Computed values

F on O's site next to F on O's site in cubic Y2O3 (Ia-3) (charge +1, spin 1/2, about C1 symmetry, nucleus: F with 4 Y at 2.28 to 2.49 Å, part of the defect, 2.32 Å from the atom with the most spin) was studied in HSE06 (remark: this charge is never the stable one; in a test radical the isotropic part was over 25% off the all-electron value), where its isotropic ¹⁹F hyperfine coupling a equals 224 MHz and its axial ¹⁹F hyperfine coupling b (A∥ = a + 2b) equals 27.6 MHz. Within PBEsol on HSE06 geometries, the F_O-N_O associate in baddeleyite (zirconium dioxide) (charge -1, spin 1/2, on the O site with 4 Zr at a mean 2.21 Å and the O site with 3 Zr at a mean 2.09 Å, about C1 symmetry, nucleus: F with 3 Zr at 2.18 to 2.31 Å, part of the defect, 2.18 Å from the atom with the most spin) (remark: in a test radical the isotropic part was over 25% off the all-electron value) is found to have an isotropic ¹⁹F hyperfine coupling a of 4.36 MHz and an axial ¹⁹F hyperfine coupling b (A∥ = a + 2b) of 6.65 MHz. Within PBEsol on HSE06 geometries, the F_O-Sc_Hf associate in ordered Hf₀.₅Zr₀.₅O₂ (Pc) (polar orthorhombic phase, Hf and Zr in alternate (001) planes, charge +1, spin 1/2, on the O site with 2 Hf and 1 Zr at a mean 2.11 Å, about C1 symmetry, nucleus: F with 1 Sc at 2.15 Å, 1 Hf at 2.26 Å and 1 Zr at 2.27 Å, part of the defect, 2.95 Å from the atom with the most spin) (remark: a lower, rearranged state exists; in a test radical the isotropic part was over 25% off the all-electron value) is found to have an isotropic ¹⁹F hyperfine coupling a of -0.99 MHz and an axial ¹⁹F hyperfine coupling b (A∥ = a + 2b) of 1.48 MHz. Within PBEsol on HSE06 geometries, the Cd_Ga-Fᵢ associate in wurtzite gallium(III) nitride (P6₃mc) (charge -1, spin 1/2, about C1 symmetry, nucleus: F with 3 Ga at 1.99 to 2.17 Å, 1 N at 2.24 Å and 1 Cd at 2.37 Å, part of the defect, 2.24 Å from the atom with the most spin) (remark: in a test radical the isotropic part was over 25% off the all-electron value) is found to have an isotropic ¹⁹F hyperfine coupling a of 48.4 MHz and an axial ¹⁹F hyperfine coupling b (A∥ = a + 2b) of 101 MHz. The Nb_Hf-Fᵢ associate in monoclinic hafnia (P2₁/c) (charge -2, spin 1, about C1 symmetry, nucleus: F with 3 Hf at 2.19 to 2.40 Å and 5 O at 2.28 to 2.51 Å, part of the defect, 3.26 Å from the atom with the most spin) was studied in HSE06 (remark: in a test radical the isotropic part was over 25% off the all-electron value), where its isotropic ¹⁹F hyperfine coupling a equals 1.35 MHz and its axial ¹⁹F hyperfine coupling b (A∥ = a + 2b) equals 2.92 MHz. Within PBEsol on HSE06 geometries, the Cl_C-Fᵢ associate in 4H-silicon carbide (4H polytype, charge -1, spin 1/2, on the hexagonal site of C, about C1 symmetry, nucleus: F with 1 Si at 1.77 Å, part of the defect, 2.84 Å from the atom with the most spin) (remark: in a test radical the isotropic part was over 25% off the all-electron value) is found to have an isotropic ¹⁹F hyperfine coupling a of -1.66 MHz and an axial ¹⁹F hyperfine coupling b (A∥ = a + 2b) of 1.04 MHz.